DFT results

formula, space group, method, shear modulus G [GPa], Young's modulus [GPa]
KNa₅C₆O₁₂, "P-1, No. 2", r²SCAN+rVV10, 17, 46
L12 Al₃Lu, -, r²SCAN, 76, 177
Y₄C₄Te, "P-1, No. 2", r²SCAN+rVV10, 27, 69
SnNi₂Dy₂, "Immm, No. 71", r²SCAN, 33, 89
UTh₃C₄, "Cmmm, No. 65", PBEsol, 74, 190
Al₂Nd₃SrO₇N, "Amm2, No. 38", r²SCAN, 110, 275
SrLi₄K₂Ge₈Si₁₆P₂₄, "P4/m, No. 83", r²SCAN, 21, 51
HgBa₂Se₂, "P4₂/mcm, No. 132", r²SCAN+rVV10, 10, 28